Simulation summary

| Formula | Symmetry | Case | Functional | Remark | Result |
|---|---|---|---|---|---|
| tetragonal SnCd<sub>3</sub>Se<sub>4</sub> | I-42m, No. 121 | - | r²SCAN | doubtful | electron effective mass m* 0.81 m_0 |
| tetragonal CoNiP | P4/nmm, No. 129 | - | PBEsol | - | density of electronic states g(E) within roughly 0.4 eV on either side of the Fermi level 0.405 states/eV per atom |
| tetragonal Ni<sub>6</sub>SiS<sub>2</sub> | I4mm, No. 107 | (100) facet, d<sub>slab</sub> = 5.2 Å | HSE06 | doubtful: it includes the strain energy of another functional's geometry | E<sub>surf</sub> 1.31 J m⁻² |
| orthorhombic KSrCaBiO<sub>5</sub> | Imm2, No. 44 | - | PBEsol | doubtful | m<sub>h</sub>* (harmonic average over directions) 2.260 m_0 |
| triclinic CrCo<sub>3</sub>Te<sub>4</sub>Br<sub>4</sub> | P1, No. 1 | - | rVV10 | - | max. atomic spin moment m<sub>s</sub> 2.938 μ_B; CoTeBr–CrTeBr mixing energy (C2/m endmembers as reference) 17.39 meV/atom |
| hexagonal TiBiSe<sub>2</sub> | P-6m2, No. 187 | (11-20) facet, d<sub>slab</sub> = 3.5 Å | r²SCAN | - | E<sub>vac</sub> − E<sub>F</sub> 5.03 eV |
| orthorhombic ordered Cd<sub>0.25</sub>Hg<sub>0.75</sub>As<sub>2</sub> | C222, No. 21 | - | r²SCAN | - | average bond length from Hg to its 4 closest atoms 2.749 Å |
| trigonal VSn<sub>4</sub>S<sub>5</sub>Se<sub>5</sub> | P3m1, No. 156 | - | r²SCAN+D3(BJ) | - | density of electronic states g(E) within roughly 0.4 eV on either side of the Fermi level 0.235 states/eV per atom; near-E<sub>F</sub> spin polarization 60.88 %; max. atomic spin moment m<sub>s</sub> 1.637 μ_B |
| monoclinic La<sub>3</sub>ScLu<sub>4</sub>S<sub>12</sub> | Pm, No. 6 | - | r²SCAN | - | theoretical VBM–CBM gap 2.30 eV |
| monoclinic Mg<sub>2</sub>La<sub>8</sub>In | C2/m, No. 12 | - | rMS-RPBEl | - | density of electronic states g(E) within roughly 0.4 eV on either side of the Fermi level 1.131 states/eV per atom |
| tetragonal Mn<sub>2</sub>Ga<sub>3</sub> | P4/m, No. 83 | - | HISS | - | magnetic moment per atom 1.52 Bohr magnetons per atom |
| orthorhombic Ag<sub>4</sub>Zn<sub>2</sub>Al | Cmmm, No. 65 | Sn<sub>Al</sub>, 1-in-4 replacement | HSE12s | - | density of electronic states g(E) within roughly 0.4 eV on either side of the Fermi level 0.246 states/eV per atom |
| trigonal CaSn<sub>2</sub>Te<sub>3</sub> | P-3m1, No. 164 | (10-10) facet, d<sub>slab</sub> = 11.6 Å | HSE06 | - | mean nearest-neighbour distance 2.989 Å; slab thickness d between the centres of the outermost atoms 10.48 Å; minimum interatomic distance 2.832 Å |
| Zn5S3Te2 | Cm | - | HSE06 | - | length of lattice vector a 7.001 Å; b-axis lattice constant 4.042 Å; c 16.71 Å |
| cubic Ti<sub>3</sub>In | Pm-3m, No. 221 | (111) facet, d<sub>slab</sub> = 9.5 Å | HSE06 | - | E<sub>vac</sub> − E<sub>F</sub> 4.34 eV |
| Ga7AlTe2Se6 | P3m1 | I substituting for Se (site 5 of 6), 1 in 18 | r²SCAN+D3(BJ) | doubtful | theoretical largest spacing between adjacent energy levels near the Fermi level 0.720 eV |